{"formula": "zinc blende GeSi", "case": "point defect Al_{Ge}, ordered model, q = -1", "xc": "r²SCAN", "Al displacement from the ideal lattice site [angstrom]": 0.00}
{"formula": "Co dissolved interstitially in a-SiCN:H with 39% H", "case": "average of the lowest-energy sites of the cells", "xc": "HSE06 on r²SCAN geometries", "remark": "not checked against measurements; the glass is a bond-switching model; this method may prefer other sites", "(2+/+) defect level above the top of the valence band [eV]": 0.85, "(0/-) defect level above the top of the valence band [eV]": 3.34}
{"formula": "clean Si(100)-p(2×2) surface with asymmetric dimers", "case": "C atom (bonded to N and 2 C; one of 2 alike) of intact adsorbed benzotriazole, coverage 0.85 × 10¹⁴ cm⁻²", "xc": "PBEsol ΔSCF on r²SCAN+rVV10 geometries", "remark": "its lab check passed, but had no case like this; less sure, as electrons probably drifted into a level that the hole pulls down", "binding energy Eb of the carbon 1s level with respect to the vacuum level of the surface without adsorbates (calibrated to one measured line) [eV]": 291.03}
{"formula": "the gas-phase ion-pair formation e⁻ + Ta(OEt)3 → Ta(OEt)2⁺ + OEt⁻ + e⁻", "xc": "r²SCAN-D4//ωB97X-D3(BJ)", "remark": "not checked against measurements; a ground state's spin is unsure", "thermodynamic threshold energy at 0 K [eV]": 9.46}
{"formula": "rutile TiO2", "case": "(001) film at -3% biaxial strain, space group P42/mnm", "xc": "r²SCAN+rVV10", "remark": "not checked against measurements", "O character of the VBM": 1, "Ti-projected weight of the conduction band edge": 0.97}
{"formula": "wurtzite AlN", "case": "(V_{N}–O_{N}) defect complex, charge +1, spin 1/2, about Cs symmetry, nucleus: Al with 3 N at 1.87 to 1.90 Å, 3.1 Å from the atom with the most spin, mean of 2 alike", "xc": "HSE06", "remark": "the isotropic part lacks core polarization", "²⁷Al Fermi contact coupling A_iso [MHz]": 147, "b(²⁷Al) = (A∥ − A_iso)/2 [MHz]": 12.7}
{"formula": "an O vacancy in amorphous In-Ga-Zn oxide (In:Ga:Zn = 3:1:1)", "case": "168-atom sample no. 7, Fermi level at the conduction band minimum, against ½O2", "xc": "DD-PBE0", "remark": "a learned potential made the glass; not checked against measurements", "lowest defect formation energy over all sites, charge state +2 [eV]": 2.28, "lowest defect formation energy over all sites, charge state 0 [eV]": 2.37}
{"formula": "wurtzite AlN(0001) film sandwiched between two Al(111) electrodes under short-circuit boundary conditions", "case": "tFE = 6 cation layers, Al (FCC) strained to match the FE, single domain, abrupt metal/FE interfaces", "xc": "r²SCAN+rVV10", "remark": "not checked against measurements", "electrode ε2 (lower principal value, matched to film, tensile +) [%]": -2.9, "maximum principal strain of the electrode matched to the film (tensile positive) [%]": -2.9}
{"formula": "cadmium–xenon neutral-atom pair in isolation", "case": "lowest electronic state found, unrestricted calculation", "xc": "scalar-relativistic r²SCAN", "net unpaired electron count at an internuclear distance of 1.5 Å": 0.00, "net unpaired electron count at an internuclear distance of 1.6 Å": 0.00, "net unpaired electron count at an internuclear distance of 1.8 Å": 0.00, "net unpaired electron count at an internuclear distance of 2 Å": 0.00, "net unpaired electron count at an internuclear distance of 2.2 Å": 0.00, "net unpaired electron count at an internuclear distance of 2.4 Å": 0.00}
{"formula": "a free-standing (001) film of 12 cation layers cut from polar orthorhombic (Pca21) ZrO2", "case": "polar axis c, 1×2 cell, with 1 × (O²⁻ added on the positive face and O²⁻ taken off on the negative face) per 53 Å² cell", "xc": "r²SCAN+rVV10", "remark": "not checked against measurements; the k-mesh can miss a band edge", "electron affinity of the P+ face measured from the bulk EC [eV]": 3.06, "electron affinity χ of the negatively poled surface, referenced to the bulk conduction band minimum [eV]": 3.28}
{"formula": "clean (0001)-oriented α-Al2O3 surface", "case": "Cl atom (in BCl2; bonded to B, and to Al of the surface; one of 2 alike) of reacted BCl3 (split into BCl2 (on Al and O) and Cl (on Al)), coverage 0.73 × 10¹⁴ cm⁻²", "xc": "r²SCAN ΔSCF on r²SCAN+rVV10 geometries", "remark": "not checked against measurements; other products may be lower", "ΔBE(Cl 2p3/2) vs. Cl bonded to B in BCl3(g) [eV]": -1.96, "Cl 2p3/2 XPS shift due to initial-state effects, relative to B-bound Cl in BCl3 vapor [eV]": -0.62, "core-hole screening part of the Cl 2p3/2 CLS relative to Cl bonded to B in an isolated BCl3 molecule [eV]": -1.34}
{"formula": "aqueous ligand exchange [SnF2(H2O)4]²⁺ + F⁻ → [SnF3(H2O)3]⁺ + H2O", "xc": "PBE0-D3(BJ)/SMD//B3LYP-D4 with no outer waters", "remark": "the same calculation in ωB97M-V/SMD missed its lab check; the method's mean absolute error on like measurements is 8.8 log units", "log10 of the complex formation constant at 25 °C": 27.9}
{"formula": "IrSn4", "sg": "Ccce", "case": "r2SCAN structure, axes c < a < b", "xc": "r²SCAN", "average Fermi velocity [×10⁵ m/s]": 7.68}
{"formula": "anatase TiO2 with 2 Sr for Ti and 2 O vacancies in 8 formula units", "case": "lowest arrangement found, stress-free, space group P-1, the ideal anatase cell's axes a ≤ b", "xc": "PBEsol on r²SCAN+rVV10 geometries", "remark": "not checked against measurements; the anatase cell is probably only metastable; the anatase cell is partly reconstructed", "mean O Born charge Z* parallel to a [e]": -2.50, "average Born dynamical charge of O along b [e]": -2.23, "mean cc component of the Born effective charge tensor of O [e]": -2.55}
{"formula": "bare Co(0001)", "case": "O atom (in CH3O2S; bonded to S, and to Co of the surface) of reacted MeSO3H (split into CH3O2S (on Co) and OH (on Co)), coverage 1.19 per nm²", "xc": "r²SCAN+rVV10", "remark": "other products may be lower", "oxygen–sulfur bond length [angstrom]": 1.50, "interatomic distance of the O-Co bond (adsorbate to substrate) [angstrom]": 2.19, "vertical distance above the highest heavy atom of the adsorbate-free surface [angstrom]": 2.3}
{"formula": "β-N4Si3", "sg": "P63/m", "case": "point defect Cr_{i}, in the lowest-energy configuration along its migration path", "xc": "r²SCAN", "remark": "the supercell may bias an open shell's anisotropy; not checked against measurements", "minimum principal component of the elastic dipole tensor, charge state +2, Fermi level at the valence band maximum (positive for expansion) [eV]": 0.3, "middle of the three eigenvalues of the elastic dipole P, charge state q = +2, Fermi level pinned at the VBM, P > 0 for expansion [eV]": 1.2, "highest elastic dipole principal value for the defect with charge +2, Fermi level at the top of the valence band (expansion positive) [eV]": 9.8}
{"formula": "third transition state in the aqueous oxidation of the Si-Si bond of SiH2-SiH2 in the ring SiH2(SiH2)3 (a cluster model of amorphous silicon) by HO2⁻", "case": "3 further explicit waters, etchant at 1 mol/L, multistep oxidation; at this point: Si-O forms and O-O breaks", "xc": "B3LYP-D4/C-PCM", "r(Si–Si_leaving) [angstrom]": 4.338, "imaginary frequency magnitude [cm-1]": 498, "Si···O distance for the bond being formed [angstrom]": 2.623, "entering group–reaction centre–leaving group angle [degrees]": 32}
{"formula": "HCOOH on amorphous SiO2 carrying OSiMe3 and OH at 2.1 and 2.1 per nm², respectively", "case": "adsorbed without dissociation, 0.69/nm²", "xc": "ωB97M-V//r²SCAN+rVV10", "remark": "not checked against measurements; distant slab atoms move, so it may depend on the cell's size; one small patch, and a learned potential made the glass; the surface is metastable, as it has a lower form; at best metastable, as a reacted form is lower in r2SCAN+rVV10", "adsorption energy E_ads (negative = exothermic) [eV]": -0.66}
{"formula": "Ir(111) with one fcc-bound O atom per four top-layer Ir atoms (2×2 periodicity)", "case": "Hf atom (in HfI3; bonded to 3 I, and to 2 O and 2 Ir of the surface) of reacted HfI4 (split into HfI3 (on Ir and O) and I (on Ir)), coverage 0.98 × 10¹⁴ cm⁻²", "xc": "r²SCAN+rVV10", "remark": "other products may be lower", "shortest Hf–I bond length [angstrom]": 2.75, "d_max(Hf–I) [angstrom]": 2.99, "length of the shortest bond from hafnium to surface oxygen [angstrom]": 1.89, "longest Hf–O bond length to the surface [angstrom]": 2.18, "length of the shortest bond from hafnium to surface iridium [angstrom]": 2.75, "longest Hf–Ir bond length to the surface [angstrom]": 3.50}
{"formula": "5L MoS2 (AbA CaC AcA CbC BcB)", "case": "stacking notation starts at the bottom, capitals mark anions", "xc": "HSE06 on r²SCAN+rVV10 geometries", "remark": "not checked against measurements", "site-averaged electrostatic potential difference φ_2 − φ_1 (layers indexed bottom to top) [mV]": 56.2, "site-averaged electrostatic potential difference φ_3 − φ_2 (layers indexed bottom to top) [mV]": 0.2, "site-averaged electrostatic potential difference φ_4 − φ_3 (layers indexed bottom to top) [mV]": -51.2, "site-averaged electrostatic potential difference φ_5 − φ_4 (layers indexed bottom to top) [mV]": -7.5}
{"formula": "reaction Rh(acac)(cod)(g) → Rh(s) + CH2CO(g) + 5 C2H2(g) + CO(g) + 7/2 H2(g)", "case": "acac: acetylacetonate, cod: 1,5-cyclooctadiene", "xc": "r²SCAN+rVV10//rev-vdW-DF2", "remark": "this method missed its lab check, putting depositions too far uphill", "electronic energy change of the reaction, ΔE [eV]": 16.75, "Gibbs free energy of reaction at 200 °C and 1 bar partial pressure of each gas [eV]": 8.18, "Gibbs free energy of reaction at 300 °C and 1 bar partial pressure of each gas [eV]": 6.69, "Gibbs free energy of reaction at 400 °C and 1 bar partial pressure of each gas [eV]": 5.18}
{"formula": "cadmium–lanthanum neutral-atom pair in isolation", "case": "lowest electronic state found, classical scattering, repulsive part of the potential, vs. center-of-mass energy", "xc": "scalar-relativistic CCSD(T)", "remark": "not checked against measurements; less sure, as one determinant describes the pair poorly", "transport cross section at 100 eV [Å²]": 5.65, "transport cross section at 300 eV [Å²]": 3.60, "transport cross section at 1000 eV [Å²]": 2.07, "transport cross section at 3000 eV [Å²]": 1.12}
{"formula": "cleavage of hydrogen from surface-bound CH3C(CH2)NH2, with CH2C(CH2)NH2 and H both staying adsorbed, on CoSi2(111) terminated by silicon", "xc": "optB88-vdW//rev-vdW-DF2", "remark": "not checked against measurements", "reaction energy E_rxn, non-interacting separate adsorbates [eV]": -0.07}
{"formula": "aqueous cleavage of the Si-O bond of Si(OH)2-O in the ring Si(OH)2O(SiH2O) (a cluster model of strained SiO2) by acid hydrolysis with H3O⁺", "case": "associative pathway, 3 additional explicit waters, etchant concentration 1 mol/L", "xc": "ωB97M-V/SMD//B3LYP-D4", "remark": "this method missed its lab check; the change with temperature is unreliable; probably too high, as the hydronium must stay beside the bond", "largest free energy barrier at 80 °C measured from the reactants or any preceding minimum [kJ mol⁻¹]": 61.7, "base-10 logarithm of the per-bond Eyring rate in s⁻¹ at 80 °C and an etchant concentration of 1 mol L⁻¹": 3.7, "largest free energy barrier at 160 °C measured from the reactants or any preceding minimum [kJ mol⁻¹]": 78.8, "base-10 logarithm of the per-bond Eyring rate in s⁻¹ at 160 °C and an etchant concentration of 1 mol L⁻¹": 3.5}
{"formula": "intermediate in the aqueous cleavage of the Si-H bond of Si(GeH3)(OH)2-H (a cluster model of SiGe) by water", "case": "3 further explicit waters, in pure water, associative path; at this point: adduct", "xc": "B3LYP-D4/C-PCM", "Si–H distance to the leaving group [angstrom]": 1.496}
{"formula": "gas-phase reaction SiH3OCH3 → SiH2OCH3 + H", "xc": "a collision-limit estimate on ωB97M-V//PBE0-D3(BJ) with Lindemann falloff", "remark": "not checked against measurements", "decadic logarithm of the maximum rate coefficient in s⁻¹ at 300 °C in 100 Pa of N2": -18.4}
{"formula": "RP-structured Sr3Ti2O7", "case": "(001) film clamped to the lattice of LaNiO3, space group Ccce, the ideal Ruddlesden-Popper cell's axes a ≤ b", "xc": "LDA", "remark": "the same calculation in r2SCAN+rVV10 missed its lab check; r2SCAN+rVV10 missed a lab check of how strain shifts anatase's soft mode", "soft-mode frequency ωs in the a direction [cm-1]": 172, "soft-mode frequency along the b axis [cm-1]": 172, "frequency of the soft mode polarized along c [cm-1]": 219, "relative weight of the soft mode in the phonon part of the permittivity (E ∥ a)": 0.16, "ratio of the soft-mode dielectric strength to the ionic permittivity along b": 0.16, "ratio of the soft-mode dielectric strength to the ionic permittivity along c": 0.35}
{"formula": "reaction Al(CH3)2(Cp)* → Al(CH3)(Cp)* + CH3* on Al-terminated θ-CuAl2(001)", "xc": "harmonic transition-state theory on RPBE//rev-vdW-DF2", "common logarithm of the reaction probability per molecule striking the surface from the gas at 300 °C": -10.6}
{"formula": "niobium–gold neutral-atom pair in isolation", "case": "lowest-lying state found, classical elastic scattering, repulsive part of the interaction, Nb initially at rest, vs. Au lab kinetic energy", "xc": "scalar-relativistic r²SCAN", "remark": "not checked against measurements", "nuclear stopping cross-section εn at an incident energy of 312 eV [eV Å²]": 700, "nuclear stopping cross-section εn at an incident energy of 936 eV [eV Å²]": 1390, "nuclear stopping cross-section εn at an incident energy of 3120 eV [eV Å²]": 2730, "nuclear stopping cross-section εn at an incident energy of 9360 eV [eV Å²]": 4560}
{"formula": "GaInO4Zn", "sg": "P2/m", "case": "(V_{In}–Al_{Zn}) defect complex, cation-ordered cell, minimum-energy defect configuration for every charge state", "xc": "HSE06", "remark": "the supercell may bias an open shell's anisotropy; not checked against measurements", "ε(-1/-2) − E_VBM at ΔV/V = -1.5% (hydrostatic) [eV]": 1.277, "ε(-1/-2) − E_VBM at ΔV/V = +1.5% (hydrostatic) [eV]": 1.311, "CTL (-1/-2) referenced to the valence band edge, -2% in-plane biaxial strain on (001) [eV]": 1.362, "CTL (-1/-2) referenced to the valence band edge, +2% in-plane biaxial strain on (001) [eV]": 1.222, "(-1/-2) charge transition level above the VBM at -1% strain under uniaxial stress along [100] [eV]": 1.309, "(-1/-2) charge transition level above the VBM at +1% strain under uniaxial stress along [100] [eV]": 1.275}
{"formula": "the aqueous oxidation of the Si-C bond of Si(OSiH3)3-CH3 (a cluster model of a low-k organosilicate) by peracetic acid", "case": "3 further explicit waters, etchant at 1 mol/L, multistep oxidation", "xc": "ωB97M-V/SMD//B3LYP-D4", "remark": "this method missed its lab check", "G_rel of the reactant complex (RC) at 25 °C, with the infinitely separated reactants set to zero [kJ mol⁻¹]": 25.4, "free energy of the adduct intermediate relative to the isolated reactants at 25 °C [kJ mol⁻¹]": 93.9, "relative free energy of the product complex (PC) at 25 °C, with the sum of the isolated reactants set to zero [kJ mol⁻¹]": -311.1}
{"formula": "a-HfO2 (6.7 OH/nm²)", "case": "reaction Hf(OtBu)4 → Hf(OtBu)3* + OtBu* (Hf(OtBu)4 = tetrakis(tert-butoxo)hafnium), supercell area 2.39 nm², p_gas = 10 Pa", "xc": "transition-state theory on optB88-vdW//r²SCAN+rVV10", "remark": "r2SCAN+rVV10 missed its lab check on sticking probabilities; a higher saddle may lie on the way; an approximate top, which may be no true saddle; one patch of a glass that a learned potential made; with estimated vibrations", "log10 k_fwd (k_fwd in s⁻¹, adsorbed reactant) at 250 °C": 3.6}